DFT results

Calculations on panichiite (ammonium hexachlorostannate) with r2SCAN+rVV10 yield an elastic constant (C11) of 32.2 GPa, an elastic constant (C12) of 16.6 GPa and an elastic constant (C44) of 14.7 GPa. Experiment gives it a C11 of 21.7 GPa (cubic, single crystal, 292 K), a C12 of 9.5 GPa (cubic, single crystal, 292 K) and a C44 of 10.6 GPa (cubic, single crystal, 292 K).
Calculations on V6MoRu in Amm2 with r2SCAN meta-GGA yield an elastic constant (C11) of 293 GPa, an elastic constant (C12) of 205 GPa, an elastic constant (C13) of 159 GPa, an elastic constant (C22) of 333 GPa, an elastic constant (C23) of 156 GPa and an elastic constant (C33) of 355 GPa.
Calculations on C₁₅H₁₁N₃O₃ in Cc, monoclinic with r2SCAN+rVV10 yield an elastic constant (C46) of -0.3 GPa.
With r2SCAN meta-GGA, we obtain for Hf₄InGaC₂ in P6̄m2, hexagonal an elastic constant (C11) of 305 GPa, an elastic constant (C12) of 71.5 GPa, an elastic constant (C13) of 70.8 GPa, an elastic constant (C33) of 267 GPa and an elastic constant (C44) of 95.9 GPa.
With r2SCAN meta-GGA, we obtain for Ca₃Ag₃Al₈ in Immm, orthorhombic an elastic constant (C44) of 49.4 GPa, an elastic constant (C55) of 48.1 GPa and an elastic constant (C66) of 58.6 GPa.
Calculations on ZrFe4Al8 in I4/mmm with r2SCAN meta-GGA yield an elastic constant (C11) of 294 GPa, an elastic constant (C12) of 42.1 GPa, an elastic constant (C13) of 42.6 GPa, an elastic constant (C33) of 307 GPa, an elastic constant (C44) of 74.0 GPa and an elastic constant (C66) of 85.4 GPa.
With r2SCAN meta-GGA, we obtain for Sc₂PdZn in Fm3̄m, cubic an elastic constant (C11) of 142 GPa, an elastic constant (C12) of 80.5 GPa and an elastic constant (C44) of 52.2 GPa.
Calculations on Ca₂PdO₃ in Immm, orthorhombic with r2SCAN meta-GGA yield an elastic constant (C11) of 170 GPa, an elastic constant (C12) of 30.0 GPa, an elastic constant (C13) of 53.3 GPa, an elastic constant (C22) of 372 GPa, an elastic constant (C23) of 81.3 GPa and an elastic constant (C33) of 331 GPa.
Calculations on lithium borohydride phase III with r2SCAN meta-GGA yield an elastic constant (C44) of 22.2 GPa, an elastic constant (C55) of 7.8 GPa and an elastic constant (C66) of 10.6 GPa.
Calculations on Ba2CuF7 in C2/c with r2SCAN meta-GGA yield an elastic constant (C46) of 0.3 GPa.
With r2SCAN meta-GGA, we obtain for CoPt₃ in P4/mmm, tetragonal an elastic constant (C11) of 471 GPa, an elastic constant (C12) of 120 GPa, an elastic constant (C13) of 190 GPa, an elastic constant (C33) of 342 GPa, an elastic constant (C44) of 96.8 GPa and an elastic constant (C66) of 58.8 GPa.
With r2SCAN meta-GGA, we obtain for alpha-zirconium sulfate an elastic constant (C11) of 136 GPa, an elastic constant (C12) of 56.8 GPa, an elastic constant (C13) of 55.6 GPa, an elastic constant (C22) of 155 GPa, an elastic constant (C23) of 51.6 GPa and an elastic constant (C33) of 127 GPa.
With r2SCAN meta-GGA, we obtain for Sc₂GaSi in P2₁/m, monoclinic an elastic constant (C44) of 93.6 GPa, an elastic constant (C55) of 63.5 GPa, an elastic constant (C66) of 58.5 GPa, an elastic constant (C15) of -17.0 GPa, an elastic constant (C25) of 9.4 GPa and an elastic constant (C35) of -1.8 GPa.
With r2SCAN+U, we obtain for NiSc₂SnO₆ in R3, rhombohedral an elastic constant (C11) of 306 GPa, an elastic constant (C12) of 156 GPa, an elastic constant (C13) of 122 GPa, an elastic constant (C33) of 257 GPa, an elastic constant (C44) of 80.5 GPa and an elastic constant (C14) of 4.6 GPa.
With r2SCAN meta-GGA, we obtain for Ba₄Mg₃ in I4/mmm, tetragonal an elastic constant (C11) of 21.1 GPa, an elastic constant (C12) of 8.2 GPa, an elastic constant (C13) of 9.6 GPa, an elastic constant (C33) of 19.1 GPa, an elastic constant (C44) of 8.8 GPa and an elastic constant (C66) of 11.6 GPa.
With r2SCAN meta-GGA, we obtain for LiSrP in P63/mmc an elastic constant (C11) of 110 GPa, an elastic constant (C12) of 20.6 GPa, an elastic constant (C13) of 23.9 GPa, an elastic constant (C33) of 77.6 GPa and an elastic constant (C44) of 40.1 GPa.
With r2SCAN+rVV10, we obtain for AgIn₃Se₅ in P1, triclinic an elastic constant (C45) of 0.8 GPa, an elastic constant (C46) of -0.4 GPa and an elastic constant (C56) of 2.0 GPa.
Calculations on CaAl₂Si₃O₁₀ in Cc, monoclinic with r2SCAN meta-GGA yield an elastic constant (C11) of 145 GPa, an elastic constant (C12) of 26.3 GPa, an elastic constant (C13) of 40.2 GPa, an elastic constant (C22) of 49.0 GPa, an elastic constant (C23) of 20.2 GPa and an elastic constant (C33) of 68.6 GPa.
Calculations on Sr2LaMoO6 in P21/c with r2SCAN+U yield an elastic constant (C46) of 10.8 GPa.
With r2SCAN meta-GGA, we obtain for Ga₄Al₂O₉ in P3̄c1, trigonal an elastic constant (C11) of 438 GPa, an elastic constant (C12) of 180 GPa, an elastic constant (C13) of 133 GPa, an elastic constant (C33) of 415 GPa, an elastic constant (C44) of 102 GPa and an elastic constant (C14) of 21.2 GPa.
With r2SCAN meta-GGA, we obtain for Rb3PdH5 in P4/mbm an elastic constant (C11) of 24.9 GPa, an elastic constant (C12) of 10.4 GPa, an elastic constant (C13) of 10.6 GPa, an elastic constant (C33) of 34.1 GPa, an elastic constant (C44) of 6.2 GPa and an elastic constant (C66) of 12.7 GPa.
Calculations on La₂FeCuC in P4/mmm, tetragonal with r2SCAN meta-GGA yield an elastic constant (C11) of 161 GPa, an elastic constant (C12) of 40.0 GPa, an elastic constant (C13) of 23.4 GPa, an elastic constant (C33) of 215 GPa, an elastic constant (C44) of 22.0 GPa and an elastic constant (C66) of 27.1 GPa.
Calculations on Sr₂YAgSe₄ in P2/m, monoclinic with r2SCAN+rVV10 yield an elastic constant (C44) of 26.0 GPa, an elastic constant (C55) of 29.6 GPa, an elastic constant (C66) of 31.2 GPa, an elastic constant (C15) of -8.8 GPa, an elastic constant (C25) of 5.6 GPa and an elastic constant (C35) of 2.1 GPa.
Calculations on Sc₄ZnIn₃ in P4/mmm, tetragonal with r2SCAN meta-GGA yield an elastic constant (C11) of 98.5 GPa, an elastic constant (C12) of 58.8 GPa, an elastic constant (C13) of 65.3 GPa, an elastic constant (C33) of 89.9 GPa, an elastic constant (C44) of 67.2 GPa and an elastic constant (C66) of 62.5 GPa.
With r2SCAN meta-GGA, we obtain for ErAgSe2 in P212121 an elastic constant (C11) of 83.1 GPa, an elastic constant (C12) of 39.4 GPa, an elastic constant (C13) of 45.5 GPa, an elastic constant (C22) of 84.7 GPa, an elastic constant (C23) of 49.6 GPa and an elastic constant (C33) of 102 GPa.
With r2SCAN meta-GGA, we obtain for L10 AgAu an elastic constant (C11) of 177 GPa, an elastic constant (C12) of 92.2 GPa, an elastic constant (C13) of 115 GPa, an elastic constant (C33) of 154 GPa, an elastic constant (C44) of 39.6 GPa and an elastic constant (C66) of 16.0 GPa.
Calculations on Co₂TiIn in P4/mmm, tetragonal with r2SCAN meta-GGA yield an elastic constant (C11) of 241 GPa, an elastic constant (C12) of 91.6 GPa, an elastic constant (C13) of 89.6 GPa, an elastic constant (C33) of 219 GPa, an elastic constant (C44) of 91.8 GPa and an elastic constant (C66) of 101 GPa.
Calculations on Cs₃Bi₂ in C2/c, monoclinic with r2SCAN+rVV10 yield an elastic constant (C11) of 18.3 GPa, an elastic constant (C12) of 10.9 GPa, an elastic constant (C13) of 6.1 GPa, an elastic constant (C22) of 15.8 GPa, an elastic constant (C23) of 11.2 GPa and an elastic constant (C33) of 21.1 GPa.
With r2SCAN+rVV10, we obtain for C₁₂H₁₆BN₆NaS₃ in P1̄, triclinic an elastic constant (C45) of 1.9 GPa, an elastic constant (C46) of 0.9 GPa and an elastic constant (C56) of 0.1 GPa.
Calculations on SrV4O9 in P4/n with r2SCAN+U yield an elastic constant (C11) of 195 GPa, an elastic constant (C12) of 54.5 GPa, an elastic constant (C13) of 32.4 GPa, an elastic constant (C33) of 35.9 GPa, an elastic constant (C44) of 38.4 GPa and an elastic constant (C66) of 55.3 GPa.
With r2SCAN+rVV10, we obtain for Sr₅N₂Se₂ in C2/m, monoclinic an elastic constant (C46) of 2.5 GPa.
With r2SCAN+rVV10, we obtain for C₁₀H₁₁FINO₂ in P1̄, triclinic an elastic constant (C45) of -2.5 GPa, an elastic constant (C46) of -0.4 GPa and an elastic constant (C56) of -1.8 GPa.